Simulation summary

Task: estimate the PBEsol result for a neutral Ta-on-Si antisite (next to 3 Nb, 9 Si and 2 Ta) in Ta2NbSi6 (C222) (36-atom cell).
Answer: avg. 1NN radial relaxation around the defect (+ outward, − inward) 0.018 Å and maximum host-atom displacement Δr_max 0.108 Å